[DFT (PBEsol)] V2MnPd8, (100)-oriented slab, ≈13-Å-thick layer with the outermost Pd substituted by Ag, indices in the ordered crystal's lattice basis (remark: doubtful): average nearest-neighbor distance = 2.574 Å, thickness excluding van der Waals radii = 11.96 Å, distance from a substituted site to the nearest host atom in the film = 2.718 Å
[r2SCAN meta-GGA] cubic YB6 in Pm-3m, (110) face, film thickness 11.5 Å: average nearest-neighbor distance = 1.833 Å, extent of the slab's atomic coordinates along the surface normal = 10.41 Å, shortest interatomic distance = 1.628 Å
[HSE06+D3] monoclinic ordered Hf0.5Ti0.5S2 in C2/m, 2D sheet, number of layers: 2: average nearest-neighbor distance = 2.443 Å, thickness excluding van der Waals radii = 8.881 Å, average interlayer spacing = 6.005 Å
[r2SCAN meta-GGA] tetragonal WPtNi2 in I-4m2, (100) face, film thickness 3.6 Å: average nearest-neighbor distance = 2.444 Å, extent of the slab's atomic coordinates along the surface normal = 2.221 Å, shortest interatomic distance = 2.390 Å